DFT results

KCuS (space group Cmcm) was studied in GGA-PBEsol, where its formation energy equals -0.7 eV per atom.
Within SOGGA, orthorhombic CdHg4STe4 (space group Imm2) is found to have a volume of 32 Å³ per atom.
trigonal LaInAlGe2 (space group P3m1) (at the lattice parameters of SrInAlGe2) was studied in HSE06, where its density of states within about 0.2 eV of the Fermi level equals 0.412 states/eV per atom.
Within HSE06, trigonal RbPtO6Cl (space group P312) (+1% uniaxial deformation along [0001], cell otherwise fixed) is found to have a calculated band gap of 3.3 eV.
Hf2Mo2C3 (space group I4/mmm) was studied in SevenNet-0 (machine-learned potential), where its lowest optical phonon at the zone centre (negative if imaginary) equals 102.4 cm⁻¹.
orthorhombic Au3Pd (space group Fmmm) was studied in optPBE-vdW, where its density of states within about 0.4 eV of the Fermi level equals 0.339 states/eV per atom.
tetragonal Rb2MgCl2Br2 (space group I4/mmm) was studied in r²SCAN, where its formation energy equals -2.1 eV per atom.
Within MACE-MPA-0 (machine-learned potential), ZnCd3S4 (space group I-42m) is found to have a formation energy of -0.7 eV per atom.
Within HSE06, Cu2Ga2STe3 (space group C2) (+5.4% shear strain between [100] and [010]) is found to have a lowest optical phonon at the zone centre (negative if imaginary) of 60.96 cm⁻¹.
tetragonal CsNaCdS2 (space group I-4m2) was studied in r²SCAN, where its mean lattice thermal conductivity at 300 K equals 1.163 W/(m K), its lattice thermal conductivity across the c axis at 300 K equals 1.488 W/(m K), its lattice thermal conductivity along the c axis at 300 K equals 0.514 W/(m K) and its mean lattice thermal conductivity at 300 K with a single isotope of each element equals 1.168 W/(m K).
thortveitite-type indium disilicate (uniaxially strained by -2% along [001]) was studied in r²SCAN+D3(BJ), where its energy relative to the unstrained cell equals 2.282 meV/atom and its uniaxial stress, positive in tension equals -3.012 GPa.
Within rVV10, Hg2Br3I (space group Cm) (at 1 GPa) (remark: without LO-TO splitting) is found to have a highest zone-center phonon of 199 cm⁻¹.